DFT results

Calculations on an interstitial Al atom in diamond (carbon) (charge +2, 1 unpaired electron) with DFT (PBEsol) (remark: from a small supercell, whose images affect the defect strongly) yield a nearest-neighbor Al–C distance of 1.70 angstrom, a bond-stretching force constant k between Al and its nearest C neighbor of 33.0 eV/Å², a distance between Al and its 2nd closest neighboring C atom of 1.73 angstrom, a bond-stretching force constant between aluminum and its 2nd closest carbon atom of 30.6 eV/Å², an Al–C distance (3rd to 4th nearest C atoms) of 1.79 angstrom and an Al–C stretching force constant for the 3rd to 4th nearest C atoms of 22.8 eV/Å².